{"compound": "monoclinic (P21/c) ZrO2 with Y on 6.25% of the cation sites and compensating vacancies on 1.56% of the O sites, with the dopants filling adjacent cation planes in turn, normal to the polar phase's c axis", "system": "stress-free, Zr30Y2O63 cell", "method": "HSE06 on r2SCAN+rVV10 geometries", "remark": "not checked against measurements", "total energy difference with respect to the polar Pca2_1 polymorph [meV per formula unit]": -54.9}
{"compound": "non-polar orthorhombic (Pbcn) HfO2 with Al on 12.5% of the cation sites, Ti on 6.25% of the cation sites and compensating vacancies on 3.12% of the O sites", "system": "stress-free, one quasi-random Hf26Al4Ti2O62 cell", "method": "HSE06 on r2SCAN+rVV10 geometries", "remark": "not checked against measurements; the polar phase is strongly distorted", "total energy difference with respect to the polar Pca2_1 polymorph [meV per formula unit]": -34.1}
{"compound": "6.25 cat.% Al-doped tetragonal ZrO2 (P42/nmc) with 1.56% compensating plus 1.56% uncompensated vacancies on the O sites", "system": "no applied stress, one SQS realization with cell contents Zr30Al2O62", "method": "HSE06 on r2SCAN+rVV10 geometries", "remark": "the same calculation in r2SCAN+rVV10 missed its lab check", "total energy difference with respect to the polar Pca2_1 polymorph [meV per formula unit]": 13.0}
{"compound": "ZrO2 in the antipolar Pbca structure, dual-substituted on the cation sublattice with 3.12% Gd and 3.12% Ta", "system": "no applied stress, one SQS realization with cell contents Zr30GdTaO64", "method": "HSE06 on r2SCAN+rVV10 geometries", "remark": "not checked against measurements", "total energy difference with respect to the polar Pca2_1 polymorph [meV per formula unit]": -7.6}